Calculated properties

Al2 Pt2 Zn1 (space group P4/mbm) by DFT-r2SCAN => V$_{zz}$ at the Zn nucleus 10.2 ×10²¹ V/m², asymmetry parameter of the electric field gradient at Zn 0.00, modulus of the zinc nuclear quadrupole coupling e²Qq/h 30.1 MHz, frequency of the uppermost Zn NQR line 9.04 MHz, V$_{zz}$ at the Al nucleus 2.30 ×10²¹ V/m², asymmetry parameter of the electric field gradient at Al 0.71
Y8CAs3S3 (space group R-3m) by DFT-r2SCAN => V$_{zz}$ at the S nucleus -1.10 ×10²¹ V/m², asymmetry parameter of the electric field gradient at S 0.24, modulus of the sulfur nuclear quadrupole coupling e²Qq/h 1.85 MHz, frequency of the uppermost S NQR line 0.934 MHz
Zr5Ga3 (space group P63/mcm) by DFT-r2SCAN => V$_{zz}$ at the Ga nucleus 5.39 ×10²¹ V/m², asymmetry parameter of the electric field gradient at Ga 0.10, modulus of the gallium nuclear quadrupole coupling e²Qq/h 22.3 MHz, frequency of the uppermost Ga NQR line 11.2 MHz
Cu1 Ge3 La1 (space group P2/m) by DFT-r2SCAN => V$_{zz}$ at the La nucleus 1.51 ×10²¹ V/m², asymmetry parameter of the electric field gradient at La 0.89, modulus of the lanthanum nuclear quadrupole coupling e²Qq/h 7.53 MHz, frequency of the uppermost La NQR line 1.47 MHz, V$_{zz}$ at the Cu nucleus -0.98 ×10²¹ V/m², asymmetry parameter of the electric field gradient at Cu 0.66
Fe8 Nb1 Y3 (space group R3m) by DFT-r2SCAN => V$_{zz}$ at the Nb nucleus -1.20 ×10²¹ V/m², asymmetry parameter of the electric field gradient at Nb 0.00, modulus of the niobium nuclear quadrupole coupling e²Qq/h 9.26 MHz, frequency of the uppermost Nb NQR line 1.54 MHz
Ca2 In3 Y1 (space group P4/mmm) by DFT-r2SCAN => V$_{zz}$ at the Ca nucleus -0.28 ×10²¹ V/m², asymmetry parameter of the electric field gradient at Ca 0.00, modulus of the calcium nuclear quadrupole coupling e²Qq/h 0.274 MHz, frequency of the uppermost Ca NQR line 0.059 MHz, V$_{zz}$ at the Y nucleus 3.30 ×10²¹ V/m², asymmetry parameter of the electric field gradient at Y 0.00
Ga1 Ni2 Ru1 Sc4 (space group R$\bar{3}$m) by DFT-r2SCAN => V$_{zz}$ at the Ni nucleus -0.77 ×10²¹ V/m², asymmetry parameter of the electric field gradient at Ni 0.00, modulus of the nickel nuclear quadrupole coupling e²Qq/h 3.01 MHz, frequency of the uppermost Ni NQR line 1.50 MHz, V$_{zz}$ at the Ru nucleus 1.38 ×10²¹ V/m², asymmetry parameter of the electric field gradient at Ru 0.00
MnPd2Cu (space group I4/mmm) by DFT-r2SCAN => V$_{zz}$ at the Mn nucleus -1.16 ×10²¹ V/m², asymmetry parameter of the electric field gradient at Mn 0.00, modulus of the manganese nuclear quadrupole coupling e²Qq/h 9.26 MHz, frequency of the uppermost Mn NQR line 2.78 MHz, V$_{zz}$ at the Pd nucleus 5.24 ×10²¹ V/m², asymmetry parameter of the electric field gradient at Pd 0.00
I6 Mn1 Rb2 Sr1 (space group R$\bar{3}$) by r²SCAN+U+rVV10 => V$_{zz}$ at the I nucleus 21.0 ×10²¹ V/m², asymmetry parameter of the electric field gradient at I 0.05, modulus of the iodine nuclear quadrupole coupling e²Qq/h 349 MHz, frequency of the uppermost I NQR line 105 MHz
Am2Ta2O7 (space group Fd-3m) by DFT-r2SCAN => V$_{zz}$ at the Ta nucleus 8.69 ×10²¹ V/m², asymmetry parameter of the electric field gradient at Ta 0.00, modulus of the tantalum nuclear quadrupole coupling e²Qq/h 666 MHz, frequency of the uppermost Ta NQR line 143 MHz
La3N2S (space group P-3m1) by DFT-r2SCAN => V$_{zz}$ at the N nucleus 0.45 ×10²¹ V/m², asymmetry parameter of the electric field gradient at N 0.00, modulus of the nitrogen nuclear quadrupole coupling e²Qq/h 0.223 MHz, frequency of the uppermost N NQR line 0.168 MHz, V$_{zz}$ at the S nucleus 0.73 ×10²¹ V/m², asymmetry parameter of the electric field gradient at S 0.00
Ag1 Cu1 Se3 (space group C2/c) by DFT-r2SCAN => V$_{zz}$ at the Cu nucleus -2.81 ×10²¹ V/m², asymmetry parameter of the electric field gradient at Cu 0.72, modulus of the copper nuclear quadrupole coupling e²Qq/h 14.9 MHz, frequency of the uppermost Cu NQR line 8.09 MHz